orthorhombic Pd2Mn (No. 71)
functional: MACE-MPA-0 (machine-learned potential)
remark: not the ground state
isotropic shear modulus μ (Hill approximation): 48.65 GPa
Young's modulus (Voigt–Reuss–Hill average): 130.6 GPa
ν_VRH: 0.343
polycrystalline longitudinal sound velocity: 4.592 km s⁻¹
transverse wave speed cT in a polycrystalline solid: 2.247 km s⁻¹
elastic Debye temperature θD: 302.1 K

monoclinic Nb3TaAs2P2 (No. 8)
functional: DFT-PBEsol
isotropic shear modulus μ (Hill approximation): 105.2 GPa
Young's modulus (Voigt–Reuss–Hill average): 266.9 GPa
maximum zone-centre vibrational frequency of the computational cell: 396.8 cm^-1
ΔE_mix vs. Cm Nb2AsP and Cm Ta2AsP: -0.528 meV per atom
ν_VRH: 0.269
polycrystalline longitudinal sound velocity: 6.239 km s⁻¹

trigonal Al5InP3Sb3 (No. 156)
functional: MACE-MPA-0 (machine-learned potential)
isotropic shear modulus μ (Hill approximation): 25.81 GPa
Young's modulus (Voigt–Reuss–Hill average): 68.28 GPa
elastic constant C11: 102.2 GPa
elastic constant C12: 44.97 GPa
elastic constant C13: 42.25 GPa
elastic constant C33: 114.9 GPa

tetragonal ordered In0.4Al0.6P (No. 119)
functional: GFN1-xTB (tight binding)
isotropic shear modulus μ (Hill approximation): 29.14 GPa
Young's modulus (Voigt–Reuss–Hill average): 76.66 GPa
elastic constant C11: 116.2 GPa
elastic constant C12: 38.42 GPa
elastic constant C13: 55.75 GPa
elastic constant C33: 90.66 GPa